Computed values

PET-MAD-S 1.6 (machine-learned potential) predicts that B4PN3 (P-43m, cubic) has a polycrystalline shear modulus in the Voigt-Reuss-Hill approximation of 258.6 GPa, a Young's modulus (Voigt–Reuss–Hill average) of 588.7 GPa, a c11 of 563.5 GPa, a c12 of 124.9 GPa, a c44 of 288.8 GPa and a Voigt-Reuss-Hill Poisson ratio ν_VRH of 0.138. Experimentally, SiO2 (P6222) has a shear modulus of 41.5 GPa (beta quartz) and a Young's modulus of 99.1 GPa (high quartz, high-temperature phase). MACE-MPA-0 (machine-learned potential) gives SiO2 (P6222) (remark: doubtful: the cell is unstable against strain in DFT) a polycrystalline shear modulus in the Voigt-Reuss-Hill approximation of 35.84 GPa and a Young's modulus (Voigt–Reuss–Hill average) of 99.04 GPa. MACE-MPA-0 (machine-learned potential) gives Mn3Pt (Pm-3m, cubic) (remark: not the ground state) a polycrystalline shear modulus in the Voigt-Reuss-Hill approximation of 80.00 GPa, a Young's modulus (Voigt–Reuss–Hill average) of 199.8 GPa, a c11 of 191.5 GPa, a c12 of 103.3 GPa, a c44 of 119.1 GPa and a Voigt-Reuss-Hill Poisson ratio ν_VRH of 0.249. DFT-r2SCAN predicts that ordered Si0.5Ge0.5 (P-6m2, hexagonal) has a polycrystalline shear modulus in the Voigt-Reuss-Hill approximation of 60.22 GPa, a Young's modulus (Voigt–Reuss–Hill average) of 146.0 GPa, a c11 of 173.7 GPa, a c12 of 49.71 GPa and a c13 of 28.34 GPa.